DFT results

Formula	Symmetry	Case	Method	Remark	Formation energy [eV/atom]
Ni₂Ag₇	#139	optimized from an Immm cell	PBEsol	-	0.07
Ni₂TiZrSi₂	#115	-	RPA@r2SCAN	-	-0.72
Cu₅Ru	#123	-	BEEF-vdW	-	0.11
PdZr₃	#223	-	SevenNet-0 (machine-learned potential)	-	-0.30
Hg₂Cd₂MgS₅	#160	-	PET-OMat-S+D3(BJ) (machine-learned potential)	-	-0.65
AsNS₂Cl₆	#71	-	rev-vdW-DF2	-	-0.35
AlPtCoTi	#119	-	HSE06	-	-0.79
Ga₃Co₆Fe	#11	-	r2SCAN	-	-0.17
Mn5CoSi6	Immm	-	BEEF-vdW	not the ground state; doubtful: it includes the strain energy of another functional's geometry	-0.23
TiSnBa₂O₆	#123	starting from the P4/mmm structure	SCAN	-	-3.00
ScLuCs₂Se₄	#166	-	HSE06	-	-1.83
PbCuCe	#194	-	PBEsol	-	-0.23
GaMnB	#65	-	r2SCAN	-	-0.20
InGeS₃	#162	-	r2SCAN+D3(BJ)	-	-0.63
Ta2TiSiC4	P3m1	-	HSE06	-	-0.11
LaPd2	Fd-3m	-	PET-OMat-S (machine-learned potential)	-	-0.80